Calculated properties

LAK + Landauer transport run on interstitial oxygen in the Σ9 (221)[1-10] symmetrical tilt boundary of CsCl-structured RuAl, with 3.75 solute atoms per square nanometre (remark: the same calculation in r2SCAN missed its lab check on pure metals' clean boundaries; may not be converged) finished: excess specific resistance relative to the clean boundary = 0.403 fΩ m², specific resistance = 1.30 fΩ m², mean electron reflection probability = 64.2 %, G/A (Landauer) = 0.4924 ×10¹⁵ S/m²
DFT (r2SCAN) run on Mo interstitial in a-Ti₄₇N₃₃O₂₀, relaxation started from the biggest holes in the network, averaged over sites (remark: a learned potential made the glass) finished: QTAIM charge of Mo at the equilibrium position = 0.84 e, V_B(Mo), relaxed site = 15.7 Å3, on-site magnetic moment of molybdenum in its relaxed configuration = 0.0 μB, nearest-neighbor distance of Mo in the relaxed structure = 2.06 Å
HSE06 ΔSCF on r²SCAN+rVV10 geometries run on dried amorphous SiO₂ surface with strained, exposed Si and a free OH density of 1.4 nm⁻², surface Si atom (bonded to 3 O, and to Cl of the adsorbate; 1.2 Å below the adsorbate-free surface's top heavy atom) beside reacted AlCl3 (split into AlCl2 (on O) and Cl (on Si)), θ = 0.69 nm⁻² (remark: its lab check passed, but had no case like this; one small patch, and a learned potential made the glass; the surface is metastable, as it has a lower form; other products may be lower) finished: E_B(Si 2p3/2) (adsorbate-free surface E_vac = 0, calibrated to one experimental line) = 109.13 eV, Si 2p3/2 BE shift from the substrate signal = 0.28 eV
harmonic transition-state theory on optB88-vdW//rev-vdW-DF2 run on the reaction CH3NH* → CH2NH* + H* on Co(0001) (remark: the same calculation in rev-vdW-DF2 missed its lab check on barriers) finished: log10 of the forward rate constant in s⁻¹ at 200 °C = 5.9, log10 of the forward rate constant in s⁻¹ at 300 °C = 7.1, log10 of the forward rate constant in s⁻¹ at 400 °C = 7.9, log10 k_b (s⁻¹ per site, unit coverages) at 300 °C = 6.5
harmonic transition-state theory on RPBE//rev-vdW-DF2 run on reaction star-C4* → CCC* + C* on Si-terminated C54-TiSi2(111), star-C4: three bare carbon atoms around a fourth (remark: the surface itself rearranges) finished: log10 of the forward rate constant in s⁻¹ at 200 °C = 2.6, log10 of the forward rate constant in s⁻¹ at 300 °C = 4.5, log10 of the forward rate constant in s⁻¹ at 400 °C = 5.8, log10 k_b (s⁻¹ per site, unit coverages) at 300 °C = 3.8
HSE06 on r²SCAN geometries run on amorphous-phase InGaZnO₄, Zn atom (bonded to 4 O; 3.60 Å from the defect) at an O vacancy (charge 0; the missing O was bonded to 1 Ga and 2 Zn; nearest metals Ga at 1.5 Å, Zn at 1.5 Å, Zn at 2.2 Å, Ga at 3.2 Å and Ga at 3.6 Å) (remark: such values missed their lab check; a learned potential made the glass) finished: ⁶⁷Zn quadrupolar coupling constant C_Q = 14.7 MHz
r²SCAN+rVV10 run on InMe3 adsorbed on Ru(0001), with a quarter layer of O in hcp hollows (2×2), coverage 0.99 × 10¹⁴ cm⁻², molecular state (remark: at best metastable, as a reacted form is lower in r2SCAN+rVV10) finished: shortest In(adsorbate)-Ru(surface) bond length = 3.02 Å, largest change in In-C bond length on adsorption = 0.048 Å, largest change in C-H bond length on adsorption = 0.022 Å
PBEsol ΔSCF on r²SCAN+rVV10 geometries run on bare CoSi2(111), ending in a Si-Co-Si trilayer, surface Co atom (bonded to 7 Si, and to Si of the adsorbate; 0.5 Å below the adsorbate-free surface's top heavy atom) beside reacted SiH4 (split into SiH3 (on Co) and H (on Co and Si)), coverage 0.91 per nm² (remark: its lab check passed, but had no case like this; its calibration, in a metal, may not carry over; other products may be lower) finished: Co 2p3/2 binding energy (referenced to the Fermi level, calibrated to one measured line) = 778.57 eV
transition-state theory on RPBE//r²SCAN+rVV10 run on otherwise clean Si0.5Ge0.5(001)-2×1, strained to the lattice of Si (−2.0%), reaction H* + H* → H2(g) (recombinative desorption) at the two atoms of one dimer (Si-H and Si-H), 2.36 nm² cell (remark: r2SCAN+rVV10 missed its lab check on barriers; one random arrangement of the alloy) finished: decadic logarithm of the kinetic constant for passing over the barrier, k in s⁻¹, at 400 °C = -3.2, decadic logarithm of the kinetic constant for passing over the barrier, k in s⁻¹, at 600 °C = 0.6, decadic logarithm of the kinetic constant for passing over the barrier, k in s⁻¹, at 800 °C = 3.1, decadic logarithm of the kinetic constant for passing over the barrier, k in s⁻¹, at 1000 °C = 4.7
r²SCAN molecular dynamics run on H-terminated Ge(110) (one H per surface Ge atom), recoil ejection of GeH from the surface, 8.827 eV center-of-mass recoil of GeH along the outward normal, with its Ge atom 1.26 Å below the highest atom and 3 Ge-Ge bonds to the substrate, cell area 1.36 nm², T = 0 K, one trajectory finished: peak force opposing GeH ejection = 3.53 eV/Å, distance risen by the GeH when the restoring force peaks = 1.27 Å, angle between the GeH velocity and the surface normal at the moment of escape = 49 deg, tangential translational energy of the GeH fragment as it breaks free of the surface = 0.37 eV, rovibrational kinetic energy of GeH as it clears the surface = 0.30 eV, E_k(slab) when the GeH gets clear of the surface = 0.54 eV
PBE0-D3(BJ)/SMD//B3LYP-D4 run on cleavage of the Ge–Si bond by aqueous OH⁻ in the Ge(SiH₃)₂(OH)-SiH₃ cluster model of SiGe, direct mechanism with no adduct intermediate, 3 additional explicit waters, etchant concentration 1 mol/L (remark: this method missed its lab check) finished: Gibbs free energy of association of the separated reactants into the reactant complex at 25 °C = 4.6 kJ mol⁻¹, ΔG of the intermediate vs. separated reactants (bond broken, new group bound to the center, 25 °C) = 81.3 kJ mol⁻¹, ΔG of TS2 vs. separated reactants (H transfer, 25 °C) = 86.3 kJ mol⁻¹, G(product complex) − G(separated reactants) at 25 °C = 20.9 kJ mol⁻¹
DFT (r2SCAN) run on cubic Ag (Fm-3m), H hopping between interstitial positions (remark: this method missed its lab check on activation energies) finished: migration barrier for 3D diffusion without ZPE correction = 0.17 eV, E_m (3D diffusion, with ZPE) = 0.23 eV
ωB97M-V//ωB97X-D3(BJ) run on dissociation of CClBrI₂⁻ into CClI₂⁻ and Br in the gas phase (remark: not checked against measurements) finished: ΔE of dissociation at 0 K = 1.72 eV
PBEsol (partly with r²SCAN force constants) + T-matrix and Boltzmann transport run on ZB InP, O incorporated on the P sublattice, charge state q = 0, spin S = 1/2, defect density 1×10²⁰ cm⁻³ (remark: the same calculation in r2SCAN missed its lab check; leaves out scattering by the defect's spin or reorientation) finished: phonon thermal conductivity degradation (T = 300 K) = 31 %, additional thermal resistivity at 300 K = 8.8 m K/kW
optB88-vdW//rev-vdW-DF2 run on the reaction MoF6(g) + 3 CH3CH(CH3)OH(g) → Mo(s) + 3 CH3C(CH3)O(g) + 6 HF(g) (remark: this method missed its lab check, putting depositions too far uphill) finished: reaction energy without zero-point or thermal corrections = 3.95 eV, free energy change of the reaction at 200 °C, 1 bar of each gas = -0.08 eV, free energy change of the reaction at 300 °C, 1 bar of each gas = -0.84 eV, free energy change of the reaction at 400 °C, 1 bar of each gas = -1.61 eV
LAK on r²SCAN geometries run on amorphous In-Zn-O with In:Zn = 1:1, Zn atom (neighbours O at 1.92, 1.95 and 2.06 Å; H at 1.73 Å; nearest metal Zn at 2.83 Å; 1.73 Å from the defect) at an O vacancy holding one H (charge +1; as H on metal; the missing O was bonded to 3 In and 1 Zn; nearest metals Zn at 2.0 Å, In at 2.2 Å, In at 2.2 Å, In at 2.7 Å and Zn at 3.3 Å) (remark: such values missed their lab check; a learned potential made the glass) finished: ⁶⁷Zn quadrupolar coupling constant C_Q = 19.5 MHz, quadrupolar asymmetry = 0.74
a collision-limit estimate on r²SCAN-D4//PBE0-D3(BJ) run on gas-phase reaction AgBr → Ag + Br (remark: not checked against measurements) finished: maximum possible log10 k∞ at 200 °C, k∞ in s⁻¹ = -16.0, maximum possible log10 k∞ at 300 °C, k∞ in s⁻¹ = -10.7, maximum possible log10 k∞ at 400 °C, k∞ in s⁻¹ = -7.0
r²SCAN+rVV10//rev-vdW-DF2 run on reaction Cu(iPr-amd)* + O* → Cu* + CH3CH(CH3)NC(CH3)(O)NCH(CH3)CH3* on Cu(111), iPr-amd: N,N'-diisopropylacetamidinate (remark: the same calculation in rev-vdW-DF2 missed its lab check) finished: ΔE‡ from the separately adsorbed reactants = 1.72 eV
DFT (r2SCAN) run on cubic NiAl (Pm-3m), free-standing (111) slab, 1.07 nm thick,, conduction along [10-1] at 300 K, decomposed by atomic-sphere projection, ordered array of 7.1 nitrogen adatoms per nm² on the upper face of 13 atomic layers ending in aluminum on both sides finished: ballistic conductance projected onto the N adsorbate, normalized to the total = 4.7 %, relative contribution of atomic layer 1 from the top (aluminum) to the ballistic conductance = 2.0 %, relative contribution of atomic layer 2 from the top (nickel) to the ballistic conductance = 15.2 %, relative contribution of atomic layer 3 from the top (aluminum) to the ballistic conductance = 1.1 %, relative contribution of atomic layer 4 from the top (nickel) to the ballistic conductance = 12.5 %, relative contribution of atomic layer 5 from the top (aluminum) to the ballistic conductance = 1.5 %
r²SCAN-D4//ωB97X-D3(BJ) run on gas-phase reaction WCl5 + Si(OH)(OSiH3)3 → W(OH)Cl4 + SiCl(OSiH3)3, second reactant: a molecular model of a lone silanol; surface modeled: silica (remark: not checked against measurements; strong spin-orbit coupling is left out) finished: 298 K activation enthalpy for the doublet channel measured from the separated-reactant asymptote = 25.8 kJ mol⁻¹
PBE0-D3(BJ)/SMD//B3LYP-D4 with no outer waters and a literature proton hydration energy run on dissociation of aqueous [Hf(C₂H₃O₂)(OH)₃(H₂O)₂] into H⁺ and [Hf(C₂H₃O₂)(OH)₄(H₂O)]⁻, ligand, in any protonation state: acetate (remark: the same calculation in ωB97M-V/SMD missed its lab check; the method's mean absolute error on like measurements is 4.1 log units) finished: acidity constant pK_a at 25 °C = 8.9
transition-state theory with Eckart tunneling on r²SCAN-D4//ωB97X-D3(BJ) run on homogeneous gas reaction Pt(CH₃)₂(CO)₂ + H → Pt(CH₂)(CH₃)(CO)₂ + H₂ (abstraction by H) (remark: not checked against measurements) finished: log₁₀ of the rate coefficient in cm³ molecule⁻¹ s⁻¹ at 100 °C in the high-pressure limit = -11.0, log₁₀ of the rate coefficient in cm³ molecule⁻¹ s⁻¹ at 200 °C in the high-pressure limit = -10.9, log₁₀ of the rate coefficient in cm³ molecule⁻¹ s⁻¹ at 300 °C in the high-pressure limit = -10.8, log₁₀ of the rate coefficient in cm³ molecule⁻¹ s⁻¹ at 400 °C in the high-pressure limit = -10.8
LC-ωPBE-D3(BJ)/SMD//B3LYP-D4 run on the aqueous reaction Si(OH)(NH2)(SiH3)2 + H2O → Si(OH)2(NH2)(SiH3) + SiH4, undissociated molecules at 1 mol/L in pure water, no explicit solvent (remark: checked against only a few measurements) finished: reaction Gibbs energy Δ_rG at 25 °C = -105.9 kJ mol⁻¹
transition-state theory on optB88-vdW//r²SCAN+rVV10 run on bare W(110) slab, reaction Ta(NMe2)5 → Ta(NMe2)4* + NMe2* (Ta(NMe2)5 = pentakis(dimethylamido)tantalum) at a full inhibitor layer of (dimethylamino)trimethylsilane (bound by SiMe3(NMe2) → SiC5H14N* + ½ H2; 2.0 per nm²), less one molecule per cell,, lateral cell area 1.48 nm², under 10 Pa of gas (remark: not checked against measurements; a product has no bond to the surface, and might desorb; the top may be a constrained point on the way into the layer; with estimated vibrations) finished: log10(k_−1/s⁻¹) for the reverse step at 250 °C = 5.0
rev-vdW-DF2//r²SCAN+rVV10 run on amorphous Si3N4 with 4.3 NH2 and 4.3 NH per nm², reaction N-H* + Ru(C6H6)(chd) → N-Ru(chd)(C6H6·H)* (Ru(C6H6)(chd) = (benzene)(1,3-cyclohexadiene)ruthenium), 1.16 nm² cell (remark: not checked against measurements; its edge-sharing tetrahedra may be unusually reactive; one patch of a glass that a learned potential made; the slab has a lower form) finished: ΔE, separated reactants → adsorbed products, annealed surface = 0.66 eV
ωB97X-D3(BJ) run on ligand-exchange pathway from Ta(CH₃O)₅ + BH₃ to TaH(CH₃O)₄ + BH₂OCH₃ in the gas phase finished: molar reaction entropy Δ_rS at T = 298 K and p = 1 bar = 18.4 J/(mol K), zero-point energy difference (products minus reactants) = 7.7 kJ mol⁻¹
TASK run on Mg_In-H complex near the amorphous Al₂O₃/bixbyite In₂O₃(001) interface, 3.8 Å deep in bixbyite-phase In₂O₃, relative to interface 1 (remark: one site in one model; shallow levels aren't counted) finished: energetically favored defect charge across the full bandgap of bixbyite In₂O₃ = 0.00 e
r²SCAN with half a core hole run on amorphous indium gallium zinc oxide with an atomic ratio of In:Ga:Zn = 4:1:1, O atom (neighbours Ga at 1.85 Å (which has 5 O), In at 2.07 Å (6 O), In at 2.17 Å (6 O)), defect-free, melt-quenched sample 4, broadened by 1 eV, energy scale aligned to the experimental peak of ZnO (remark: such values missed their lab check; a learned potential made the glass) finished: rising-edge energy at 0.25 Mb in the O K-edge absorption spectrum = 532.19 eV, O K-edge XAS centroid (528–548 eV) = 538.74 eV, position of the 1st of 3 absorption peaks at the O K edge = 534.2 eV, O K-edge absorption peak energy (2nd of 3 peaks) = 538.4 eV, O K-edge absorption peak energy (3rd of 3 peaks) = 547.2 eV
DFT (PBEsol) run on P-doped wurtzite AlN (2.08% anion substitution), Al₄₈PN₄₇ periodic cell, no epitaxial constraint, relaxed lattice (remark: the same calculation in r2SCAN+rVV10 missed its lab check) finished: kt2 (electromechanical coupling) = 7.5 %
one-shot HSE06 on r²SCAN+rVV10 orbitals and geometries run on a free-standing (001) film of 4 cation layers cut from polar orthorhombic (Pca21) HfO2, polar axis c, with 2 H2O taken up on each face per 26 Å² cell (remark: not checked against measurements; it may have no barrier to the lower form; sensitive to the arrangement of H; only metastable; the k-mesh can miss a band edge) finished: EA (bulk band edge, positive polar face) = -0.94 eV, electron affinity of the P− face measured from the bulk E_C = -0.22 eV
hybrid DFT (HSE06) run on Sn replacing Ga near the interface of an amorphous Al₂O₃ layer on amorphous InGa₃Zn₂O₈, depth in a-InGa₃Zn₂O₈ = 6.3 Å, relative to interface 1 (remark: one site in one model; shallow levels aren't counted) finished: only stable charge state within the gap of amorphous InGa₃Zn₂O₈ = 1 e
r²SCAN+rVV10 run on organosilicate glass (SiCOH) with CH3/Si = 1/3 (Si₃₀C₁₀O₅₅H₃₀ model), one triplet O2 molecule, at rest in the lowest-energy site of one cell, centered 2.71 Å from the nearest atom of the pristine glass, shortest contact O–H 2.76 Å (remark: the glass is a bond-switching model; the search can miss sites where the gas takes an electron or reacts) finished: highest harmonic vibrational wavenumber of the guest in the rigid glass = 1640 cm-1, rigid-host harmonic frequency ω of guest mode 2 (in descending order of frequency) = 110 cm-1, harmonic vibrational frequency of the guest's 3rd highest mode with the glass atoms frozen = 70 cm-1, 4th highest harmonic frequency of the guest (host atoms fixed) = 60 cm-1, 5th highest harmonic frequency of the guest (host atoms fixed) = 30 cm-1